Computed values

At the v2-sregTM level, MnFe2Si (manganese iron silicide) [Fm-3m] (under +2.4% shear between [110] and [001]) shows a near-Fermi-level density of states (DOS, window half-width ≈ 0.2 eV) of 0.977 states/eV per atom, an average band velocity magnitude at E_F of 1.321 10⁵ m/s, a spin polarization ratio near the Fermi energy of 99.11 % and a largest single-site spin moment (m_max) of 2.425 μ_B.
At the PBEsol level, intermetallic Au2PdIn [I-4m2] (remark: doubtful) shows an average band velocity magnitude at E_F of 8.541 10⁵ m/s.
According to r2SCAN, intermetallic La2ScAg3 [P4/mmm] (fixed Ca2ScAg3 cell) has a mean distance to the closest neighbouring atom of 3.052 angstrom and an average nearest-neighbor distance at the 14-coordinate La site of 3.390 angstrom.
According to PBEsol, Sr3TiAl2O9 (strontium titanium aluminum oxide) [P-3m1] has a ΔH_f of -2.90 eV atom⁻¹.